Computed values

According to r²SCAN, La2MnNi3P4 (space group P-4m2) has a ħω_p of 2.38 eV, a Fermi velocity vF (rms) of 3.15 ×10⁵ m/s, a resistivity–mean free path product (ρλ) of 31.3 ×10⁻¹⁶ Ω m², a lowest plasma frequency ωp of 1.68 eV, a largest intraband plasma frequency of 2.66 eV and a resistivity scaling figure of merit ρλ for the best axis of 26.8 ×10⁻¹⁶ Ω m².
At the r²SCAN level, Zr2Pt (space group #140) shows a ħω_p of 2.44 eV, a Fermi velocity vF (rms) of 2.20 ×10⁵ m/s, a resistivity–mean free path product (ρλ) of 20.3 ×10⁻¹⁶ Ω m², a lowest plasma frequency ωp of 2.31 eV, a largest intraband plasma frequency of 2.67 eV and a resistivity scaling figure of merit ρλ for the best axis of 18.8 ×10⁻¹⁶ Ω m².